First-principles data

- Sn2SbTe (space group R-3m, no. 166): rev-vdW-DF2 calculated band gap 0.00 eV
- CuAlSi2As4 (space group I-4, no. 82), temperature: 300: Boltzmann equation in r²SCAN mean lattice thermal conductivity in r2SCAN at 300 K 31.0 W/(m K), lattice thermal conductivity in its worst direction at 300 K by the Boltzmann equation in r2SCAN 28.63 W/(m K), ratio of the best direction's lattice thermal conductivity to the worst's at 300 K by the Boltzmann equation in r2SCAN 1.13, mean width of the phonons, as a share of their frequency, at 300 K by the Boltzmann equation in r2SCAN 0.48 %, share of the lattice thermal conductivity that is tunnelling between modes at 300 K by the Boltzmann equation in r2SCAN 0.44 %
- Tm2HfN3 (space group Immm, no. 71), (130) slab: r²SCAN work function 1.65 eV
- ordered Mg0.8Zn0.2Ti3N4 (space group P4/m, no. 83), (130) slab: r²SCAN surface energy 1.56 J/m2
- Lu4N3 (space group I-43m, no. 217): GGA-PBEsol density 11.65 g/cm³, energy above competing phases 2 meV/atom, states at Fermi level 0.26 per eV per atom
- TiMo2 (space group I4/mmm, no. 139): r²SCAN shear modulus 88 GPa, Young's modulus 231 GPa
- K3ReN3 (space group P63/m): HSE calculated band gap 1.19 eV
- NaZnSnSb (space group P21): HSE calculated least direct gap 0.65 eV
- CoFeSe2 (space group P-4m2, no. 115): HSEsol formation energy -0.60 eV/atom
- TaNiB2 (space group Pnma), (001) surface, no spin: r²SCAN work function 4.86 eV
- Po2Te (space group P-3m1, no. 164): r²SCAN root-mean-square Fermi velocity 11.67 10⁵ m/s, plasma frequency along a 6.59 eV, plasma frequency along b 6.59 eV, plasma frequency along c 7.02 eV
- CuBeGaSe3 (space group Cm, no. 8): r²SCAN lattice thermal conductivity in its best direction at 300 K by the Boltzmann equation in r2SCAN 12.21 W/(m K)
- ordered SiTe0.5S0.5 (space group Cc, no. 9): r²SCAN+rVV10 net magnetic moment 0.00 μB/atom
- GePoO4 (space group I41/a, no. 88): HSE calculated band gap 4.39 eV
- LiAlSi3C4 (space group Pmn21), carriers: holes: PBEsol, with the gap widened to HSE06's electronic permittivity with the gap widened to HSE06's 6.6, static permittivity with the gap widened to HSE06's 11.4
- Y5Ga2Pb11 (space group Cmmm, no. 65), spin-restricted: r²SCAN calculated band gap 0.00 eV
- BaTiO3 (space group Amm2): G0W0 with the Bethe-Salpeter equation (from r²SCAN) (remark: estimated for the indirect exciton, with the direct one at 4.13 eV) calculated optical gap by G0W0 and the Bethe-Salpeter equation 3.67 eV; vs lab value: BaTiO3 (tetragonal, P4mm): band gap = 3.2 eV
- CH3NH3Na2InSi(BF4)2F6 (space group P1): r²SCAN density 2.35 g/cm³, energy above competing phases 48 meV/atom, cohesive energy 4.46 eV/atom
- ordered ZrRu2Sn0.5Ge0.5 (space group P4/mmm, no. 123), temperature: 300: r²SCAN+rVV10 (remark: without scattering by electrons) lattice thermal conductivity in its best direction at 300 K by the Boltzmann equation in r2SCAN 17.29 W/(m K), mean lattice thermal conductivity with one isotope of each element at 300 K by the Boltzmann equation in r2SCAN 20.88 W/(m K), lattice thermal conductivity along a at 300 K by the Boltzmann equation in r2SCAN 17.29 W/(m K), lattice thermal conductivity along b at 300 K by the Boltzmann equation in r2SCAN 17.29 W/(m K), lattice thermal conductivity along c at 300 K by the Boltzmann equation in r2SCAN 16.93 W/(m K)
- Gd5Sc3O12 (space group I212121): r²SCAN (remark: without LO-TO splitting) highest zone-center phonon frequency 606 cm-1
- ScMg3Si4 (space group Pmm2, no. 25): r²SCAN volume 18.3 Å³/atom
- Ta2W2O11 (space group C2/m): r²SCAN+U (remark: without LO-TO splitting) highest zone-center phonon frequency 1000 cm-1
- Sr2AuGe3 (space group P6/mmm, no. 191): r²SCAN density 6.52 g/cm³, energy above competing phases 9 meV/atom, cohesive energy 3.82 eV/atom, states at Fermi level 0.23 per eV per atom
- Mg7Si2Bi2 (space group Fd-3m, no. 227): r²SCAN density 3.83 g/cm³, energy above competing phases 87 meV/atom, cohesive energy 2.52 eV/atom